AgBr5Na4 in R-3m | r2SCAN+rVV10 shifted to the HSE06 gap | refractive index at 589 nm (across c): 1.81 | refractive index at 589 nm (along c): 1.80
Cl3ErHoN in C2/m | HSE06 (remark: 4f levels left out) | theoretical least direct gap: 3.80 eV